Formula; Space group; Case; Method; Remark; Result
baddeleyite-type HfO2; -; Mo_i, charge +1, spin 1/2, about C1 symmetry, nucleus: Hf with 7 O at 2.10 to 2.26 Å, 2.85 Å from the atom with the most spin; DD-PBE0 on HSE06 geometries; "hardly checked against measurements for such a metal; the isotropic part lacks core polarization"; "isotropic component of the ¹⁷⁷Hf hyperfine tensor -4.62 MHz; ¹⁷⁷Hf anisotropic hyperfine parameter b (A∥ = a + 2b) 0.26 MHz"
SiF2⁻ + SiH3⁺ ion-pair channel of gas-phase Si(SiH3)F2 under electron impact; -; -; ωB97M-V//ωB97X-D3(BJ); not checked against measurements; thermochemical threshold at 0 K 8.82 eV
decomposition of surface-bound PH3 to surface-bound PH2 and hydrogen adatom on Rh(111); -; -; rev-vdW-DF2; the saddle is mainly another motion than the bond's breaking; "length of the breaking P-H bond in the transition state 1.44 Å; magnitude of the imaginary frequency at the transition state in the rigid-slab approximation 87 1/cm; net Bader charge of the adsorbate at the transition state 0.24 e; ZPE correction to the forward barrier -0.03 eV"
gas-phase dissociative ionization e⁻ + SiMe2(NC4H8) → SiMe2⁺ + NC4H8 + 2 e⁻; -; ligand: pyrrolidino; CCSD(T)//ωB97X-D3(BJ); not checked against measurements; thermochemical threshold at 0 K 10.74 eV
rutile GeO2; -; F_O; r2SCAN with HSE06 band edges + a hydrogenic model with r2SCAN's band mass; "the host's gap may be too narrow; this method missed its lab check"; "transition level ε(+1/0) measured from the VBM 3.73 eV; transition level ε(+1/0) measured down from the CBM 0.02 eV"
TaBe2; Fd-3m; relaxed using the r2SCAN functional; LAK + Boltzmann transport with a constant mean free path; not checked against measurements; "transverse orbital magnetoresistance Δρ/ρ at Bλ = 100 T nm (averaged over three axes) 0.83 %; transverse orbital magnetoresistance Δρ/ρ at Bλ = 1000 T nm (averaged over three axes) 34 %; longitudinal orbital MR (three-axis average, field × mean free path = 100 T nm) 0.40 %; longitudinal orbital MR (three-axis average, field × mean free path = 1000 T nm) 9.8 %"
gas-phase ion-pair dissociation e⁻ + TaClBr2 → TaBr2⁺ + Cl⁻ + e⁻; -; -; ωB97M-V//ωB97X-D3(BJ); "not checked against measurements; a ground state's spin is unsure"; thermochemical threshold at 0 K 8.80 eV
AuCu3-type LaTl3; -; relaxed using the r2SCAN functional; HSE06 + Boltzmann transport with a constant relaxation time; "the same calculation in r2SCAN missed its lab check on Hall coefficients for a constant mean free path; the mean Hall coefficient's sign depends on the scattering that is assumed"; weak-field ordinary Hall coefficient at 295 K -3.07 ×10⁻¹⁰ m³/C